First-principles data

r²SCAN+rVV10 predicts that BaSe₃ (P4̄2₁m) has an electrons' distance to the next band at their edge of 0.34 eV, a holes' least distance to the next band, among the states near their edge of 0.00 eV, a hole mass in the lightest direction of 1.90 mₑ, a hole mass in the heaviest direction of 2.37 mₑ, a distance from the holes' edge to the other spin's of 0.00 eV and a holes' distance to the next band at their edge of 0.00 eV.
r²SCAN+rVV10 predicts that Ag₂SiF₆ (P3̄m1) has an electrons' distance to the next band at their edge of 3.85 eV, a holes' least distance to the next band, among the states near their edge of 0.01 eV, a hole mass in the lightest direction of 4.15 mₑ, a distance from the holes' edge to the other spin's of 0.00 eV and a holes' distance to the next band at their edge of 0.09 eV.